Relaxed structures from a DFT study of the gas-phase ligand exchange TaHF4 + AlH3 → TaH2F3 + AlH2F

They can include metastable forms and fragments. Learned potentials proposed many of the starting structures.

The products' complex (1 Al, 4 F, 4 H and 1 Ta atoms, singlet), relaxed in ωB97X-D3(BJ):
10
pbc="F F F"
Ta 0.172 1.223 -0.187
F 0.917 -0.622 -0.846
F -1.265 -2.385 -0.72
F -0.614 2.704 0.57
F 1.413 1.91 -1.402
H 0.915 0.677 1.302
Al -0.133 -1.626 0.217
H -1.276 0.663 -0.987
H 0.666 -2.396 1.319
H -0.794 -0.148 0.734

The reactants' complex (1 Al, 4 F, 4 H and 1 Ta atoms, singlet), relaxed in ωB97X-D3(BJ):
10
pbc="F F F"
Ta 0.353 -0.732 -0.825
F 0.416 -0.31 -2.634
F -1.469 -1.161 -0.828
F 0.924 -2.472 -0.503
F 2.002 0.054 -0.42
H -0.31 1.055 -0.49
Al -0.519 1.077 1.214
H 0.6 1.974 1.862
H -2.056 1.049 1.547
H 0.06 -0.534 1.077
